Computed values

DFT (PBEsol) run on the Ru adatom on hcp Ru(10-12), in a larger cell of 128 sites, ideal cut, lowest-energy termination (remark: not checked against measurements) finished: formation energy (against the bulk) = 0.52 eV
r2SCAN+rVV10 run on H_ad–Mo_W complex, free-standing 2H-phase WSe2 single layer (remark: the same atoms are lower as another defect; a lower bound, as the guest's own compounds aren't counted; not checked against measurements) finished: formation energy when neutral (W-rich, with Mo from bcc Mo and H from H2 gas) = 1.36 eV, formation energy when neutral (Se-rich, with Mo from bcc Mo and H from H2 gas) = -0.26 eV